First-principles data

At the DFT (PBE) level, LuMg4RbSb4 (P2/m, No. 10) shows a calculated energy band gap of 0.25 eV.
At the LAK level, a slab cut parallel to the (10-10) plane of MgTe (thickness ≈ 12 Å, S substituted for the outermost Te) shows a calculated energy band gap of 3.10 eV.